La2AgIrO6 (#148), 193Ir Mössbauer effect / r²SCAN / Ir Mössbauer isomer shift with respect to iridium metal: -0.12 mm/s